Computed values

Crystal, System, Theory, Remark, "Energy of substitutional Ni paired with an Rh-site vacancy, relative to the lowest-energy Ni state there [eV]"
interfacial diffusion of Ni along the Ti-terminated Rh(111)–TiN(111) coincidence boundary, "matched at 16:13 surface cells, rotated by 13.9°, TiN strained by -0.4% and -0.4%", r²SCAN, "this method missed its lab check; an idealized interface; metastable, as the host can rebuild around the defect", 1.44